Calculated properties

Q: What does DFT-LDA give for Ba3AlInO6 (space group Cmcm) (remark: doubtful: it includes the strain energy of another functional's geometry)?
A: The energy of formation is -2.94 eV per atom.

Task: estimate the hybrid DFT (HSE06) result for Li5Cu (space group Amm2).
Answer: density of states within about 0.4 eV of the Fermi level 0.332 states/eV per atom

Q: What does hybrid DFT (HSE06) give for the (100) surface plane of Cd5SSe4 (space group I-4m2) (8.5 Å thin film)?
A: The calculated band gap is 2.26 eV.

Q: What does DFT (r2SCAN) give for V_Cd× in KCdFCl2 (space group P2_1/m) (periodic cell with 30 atoms)?
A: The mean outward shift of the defect site's first shell of neighbours is -1.639 Å and the largest shift of a host atom is 3.269 Å.

Q: What does HSEsol give for MgHgSe2 (space group Pmn2_1)?
A: The calculated widest gap near the Fermi level is 1.194 eV and the calculated gap between filled and empty levels is 1.194 eV.

Q: What does DFT (PBEsol) give for HfZrRuCo (space group F-43m)?
A: The energy of formation is -0.50 eV per atom.

Q: What does hybrid DFT (HSE06) give for the (110) surface plane of RhPdZnGa (space group F-43m) (12.7 Å thin film) (remark: doubtful: it includes the strain energy of another functional's geometry)?
A: The surface energy is 1.31 J/m².

Task: estimate the DFT (r2SCAN) result for Hf_Sb× in Hf2CSb (space group P6_3/mmc) (periodic cell with 32 atoms).
Answer: density of states within about 0.4 eV of the Fermi level 0.503 states/eV per atom

Q: What does DFT-LDA give for Sn_i× in SnGe5Se3Te3 (space group Cm) (periodic cell with 36 atoms) (remark: doubtful: a label or description may not fit the structure that was computed)?
A: The calculated gap between filled and empty levels is 0.000 eV.

Task: estimate the DFT (r2SCAN) result for In_Au× in NiAuIn4 (space group P4/mmm) (24-atom simulation cell, with respect to the elemental phases).
Answer: defect formation energy 1.17 eV

Task: estimate the DFT (r2SCAN) result for Na_Ag in CaAg2C2O6 (space group R-3) (on 1 of 8 sublattice sites).
Answer: calculated widest gap near the Fermi level 2.121 eV and calculated gap between filled and empty levels 2.121 eV

Task: estimate the DFT (r2SCAN) result for the (11-20) surface plane of YNi4ZnSn2 (space group R-3m) (6.3 Å thin film).
Answer: work function 4.37 eV

Task: estimate the DFT-LDA result for S substituting for N (site 2 of 6) in Hf4Ti3CN6 (space group R3m) (5.56% S).
Answer: density of states within about 0.4 eV of the Fermi level 0.350 states/eV per atom

Q: What does AM05 give for Nb4V2CN5 (space group P3m1)?
A: The density of states within about 0.4 eV of the Fermi level is 0.363 states/eV per atom.

Q: What does DFT (PBEsol) give for a (001)-oriented film of BaSnBi2 (~9 Å thick, indexed on the ordered crystal's axes, outermost Bi replaced by As) (remark: doubtful: the cells may differ in a second way, such as a distortion that only some of them made, so their differences needn't come from the stated change)?
A: The height between the outermost atoms is 6.578 Å.

Q: What does DFT-LDA give for the (100) surface plane of Ca2Ag3In2 (space group C2/m) (10.2 Å thin film) (remark: doubtful: it includes the strain energy of another functional's geometry)?
A: The surface energy is 0.92 J/m².